Calculated properties

Compound & Space group & Case & Method & Remark & Result & experimental value \\
\hline
trigonal Sn$_{4}$S$_{5}$Se$_{3}$ & P3m1, no. 156 & - & PBE+D3(BJ) & - & a-axis length 3.725 Å; c 23.59 Å & - \\
tetragonal SnPb$_{2}$CGe$_{2}$ (1 0 0) & I$\bar{4}$m2, no. 119 & 8.3 Å slab & PBE & doubtful: it includes the strain energy of another functional's geometry & surface energy per unit area 0.49 J/m2 & - \\
tetragonal AgFeAs (0 0 1) & P4/nmm, no. 129 & 12.2 Å slab & LDA & doubtful & surface energy per unit area 1.01 J/m2 & - \\
rhombohedral bismuth(III) telluride & R$\bar{3}$m, no. 166 & 2D form, 1 ML & LDA & - & IP 5.55 eV & Bi2Te3 (R-3m): ionisation energy 5.3 eV (photoemission threshold) \\
CdHgTe2 & P-4m2 & - & r2SCAN & - & incompressibility 40 GPa & - \\
K2PdO2 & Immm & (010) surface, 5.3 Å film & LDA & doubtful: it includes the strain energy of another functional's geometry & surface energy per unit area 0.55 J/m2 & - \\
trigonal WMoSeSTe$_{2}$ & P3m1, no. 156 & neutral S vacancy (V$_{\mathrm{S}}$) (next to 3 Mo), 36-site supercell, all Δμ = 0 relative to the elemental phases & SevenNet-l3i5 (machine-learned potential) & doubtful: it includes the strain energy of another functional's geometry & formation energy E$_{f}$ 2.70 eV & - \\
cubic LuIn$_{3}$ (1 1 1) & Pm$\bar{3}$m, no. 221 & 10.3 Å slab & PBE+D3 & - & vacuum work function 4.02 eV & - \\
TiPtSi2 & Pmn21 & (100) surface, 6.0 Å film & PBEsol & - & vacuum work function 4.61 eV & - \\
tetragonal HfZrN$_{2}$ (0 0 1) & I4$_{1}$/amd, no. 141 & 9.0 Å slab & PBEsol & - & surface energy per unit area 1.71 J/m2 & - \\
3C-aluminum nitride & - & neutral N vacancy (V$_{\mathrm{N}}$), 54-atom supercell & PBE & - & mean outward NN displacement Δr around the defect 0.013 Å; largest host-atom relaxation distance 0.013 Å & - \\
cubic Sn$_{3}$Ge$_{5}$ & P$\bar{4}$3m, no. 215 & - & r2SCAN & - & longitudinal sound speed in the polycrystalline material 4.457 km s⁻¹; transverse wave speed c$_{T}$ in a polycrystalline solid 2.653 km s⁻¹; elastic Debye temperature θ$_{D}$ 290.5 K & - \\
Sn2GeSiO8 & P2/m & - & PBEsol & - & a-axis length 4.545 Å; unit-cell edge length b 3.009 Å; c 9.105 Å & - \\
alpha-GeTe & R3m & (11-20) surface, 10.4 Å film & HSE06@PBE & - & calculated bandgap energy 0.88 eV & bulk GeTe (R3m): optical gap 0.5 eV \\
theta-TaN & P-6m2 & (11-20) surface, 5.9 Å film & PBEsol & - & density of states N(E) averaged over approximately E$_{F}$ ± 0.2 eV 0.562 states/eV per atom & - \\
monoclinic Hf$_{2}$SnS$_{6}$ & C2/m, no. 12 & - & HSE06@PBE & - & calculated bandgap energy 1.56 eV & - \\
HfTi3Si3Ge & Pm & Ta substituting for Ti (site 3 of 3), 1 in 12 & r2SCAN+D3(BJ)-ATM & - & density of states N(E) averaged over approximately E$_{F}$ ± 0.4 eV 0.353 states/eV per atom & - \\
monoclinic Sr$_{2}$InSbN$_{4}$ (1 0 0) & C2/m, no. 12 & 17.4 Å slab & PBE & doubtful & vacuum work function 1.72 eV & - \\
trigonal Hg$_{2}$SeTe (11$\bar{2}$0) & P3m1, no. 156 & 9.1 Å slab & PBE & - & electron affinity 4.57 eV & - \\
HfSnS2Se2 & P2/m & neutral Se interstitial, 24-atom cell, from the pure elements & PBE+D3(BJ) & - & formation energy E$_{f}$ 1.12 eV & - \\
orthorhombic IrCo$_{2}$NiAl$_{4}$ & Pmm2, no. 25 & neutral Al vacancy (V$_{\mathrm{Al}}$) (next to 2 Co, 4 Ir and 2 Ni), 32-atom supercell & PBEsol & - & mean outward NN displacement Δr around the defect -0.024 Å; largest host-atom relaxation distance 0.047 Å & - \\
trigonal InAlN$_{2}$ & P3m1, no. 156 & Sn atom occupying an Al lattice site (Sn$_{\mathrm{Al}}$), biaxially strained by +1.6% in the ordered crystal's own (0001) plane, 1 out of 9 & PBEsol & - & a-axis length 3.360 Å; c 5.466 Å; average distance from the dopant site to its 4 nearest neighbors 2.145 Å; relative change in volume per atom 1.284 % & - \\
Bi$_{2}$Sb$_{2}$SeTe$_{5}$ & - & neutral Te antisite on the Bi site (Te$_{\mathrm{Bi}}$) (next to 1 Se and 5 Te) in a sheet, 20-site supercell, all Δμ = 0 relative to the elemental phases & PBEsol & - & formation energy E$_{f}$ 1.14 eV & - \\
Na5Cl4Br & R-3m & neutral Cl vacancy (site 1 of 2), 30-atom cell, from the pure elements & PET-OMat-S (machine-learned potential) & - & formation energy E$_{f}$ 4.41 eV & - \\
Cs2NaAlCl6 & Fm-3m & neutral Cs vacancy, 30-atom cell & PBEsol & doubtful: the moment doesn't fit the electron count, so bands are partly filled on this k-mesh & total spin moment per cell 0.634 Bohr magnetons; maximum local spin moment 0.073 Bohr magnetons & - \\
hcp yttrium (10$\bar{1}$0) & P6$_{3}$/mmc, no. 194 & 12.5 Å slab & LDA & - & density of states N(E) averaged over approximately E$_{F}$ ± 0.2 eV 1.982 states/eV per atom & - \\
orthorhombic YSc$_{3}$InN$_{5}$ (0 1 0) & Imm2, no. 44 & 6.9 Å slab & PBEsol & - & calculated E$_{g}$^dir 0.764 eV & - \\
trigonal GaAlN$_{2}$ & P3m1, no. 156 & neutral Al antisite on the Ga site (Al$_{\mathrm{Ga}}$), biaxially strained by -2% in the (0001) plane, supercell of 36 atoms, pure-element chemical potentials & LAK & doubtful: it includes the strain energy of another functional's geometry & formation energy E$_{f}$ -2.02 eV & - \\
InGa4Sb5 & R3m & (11-20) surface, 4.5 Å film & PBE & - & calculated E$_{g}$^dir 1.265 eV & - \\
TaC & I4/mmm & N substituting for C, under -1.6% of biaxial strain in the (001) plane, 1 in 16 & PBEsol & - & density of states N(E) averaged over approximately E$_{F}$ ± 0.4 eV 0.291 states/eV per atom & - \\
zinc-blende cobalt mononitride (1 1 0) & - & 9.0 Å slab & PBE & - & vacuum work function 5.04 eV & - \\
hexagonal ScAuGe (11$\bar{2}$0) & P6$_{3}$mc, no. 186 & 4.3 Å slab & PBEsol & - & ⟨d$_{NN}$⟩ 2.679 Å; slab thickness d between the centres of the outermost atoms 2.545 Å; minimum interatomic distance 2.633 Å & - \\